Simulation summary

rubidium tellurate (I4/mmm), N_O (next to 2 Te), 1 in 20 | DFT (r2SCAN) | substitution energy E_sub: 4.57 eV
TaPd3 (Pmmn), (001) surface, 4.8 Å film | DFT (r2SCAN) | calculated electronic band gap: 0.00 eV
Sc3Ga5N8 (I-4m2) | HLE17 | electron effective mass: 0.28 m₀
thallium aluminum molybdate (P-3m1), Tl_i (q = 0), 36-atom cell, from the pure elements | DFT (PBEsol) | defect formation enthalpy ΔHf: 1.86 eV